Simulation summary

crystal	symmetry	method	result
triclinic Cu3F2Mn2O4	P-1	r²SCAN+rVV10	net magnetic moment 0.00 μB per atom
tetragonal LuTl3Zr4	I4/mcm	DFT (r2SCAN)	volume 23.6 Å³ per atom
hexagonal CrH4Rb	P-62m	DFT (r2SCAN)	formation energy -0.17 eV per atom
LiNi2H2	P-3m1	DFT (PBEsol)	volume 7.3 Å³ per atom
tetragonal Mo2O16P4Zn	P-421c	r²SCAN+U	volume 18.5 Å³ per atom
KRhO2	R-3m	DFT (r2SCAN)	volume 12.6 Å³ per atom
orthorhombic NiScSi2	Immm	DFT (r2SCAN)	density 4.51 g/cm³; energy above competing phases 24 meV/atom; cohesive energy 5.25 eV/atom; states at Fermi level 0.36 per eV per atom
Co7H	R-3	DFT (r2SCAN)	largest atomic moment 1.99 μB; magnetisation 1.91 T; size of the spin polarisation at Fermi level 60 %; lead of parallel spins over the best other order 142 meV per magnetic atom